Computed values

Compound	Case	Method	Remark	Frozen-ion polarizability normal to the layers per area divided by the vacuum permittivity ε_0 (slope of potential jump vs. field) [Å]
a bilayer of MoSSe (S-Mo-Se from the bottom) on MoSSe (Se-Mo-S from the bottom) in AbA BcB stacking	sites lettered from the bottom, anions in capitals, in an applied vertical field D/ε0, positive upward, atoms held fixed	DFT-LDA	not checked against measurements	10.83
4-monolayer WS₂ film in the AbA/BcB/CaC/AbA configuration	planes listed from the bottom, A/B/C for anions, vertical displacement field given as D/ε0, positive values point upward, atomic coordinates frozen	rev-vdW-DF2	not checked against measurements	20.80
bilayer van der Waals heterostructure of WS₂ on MoS₂ with parallel alignment and AbA CaC stacking order	atomic planes lettered upward, capitals mark anions, mismatch taken up by strain, field D/ε0 applied normal to the layers, positive when directed upward, atomic coordinates frozen	r²SCAN+rVV10	not checked against measurements	10.20
3-layer stack of BN in Ab Ca Ab stacking	planes listed from the bottom, A/B/C for anions, vertical displacement field given as D/ε0, positive values point upward, atomic coordinates frozen	DFT-LDA	not checked against measurements	6.25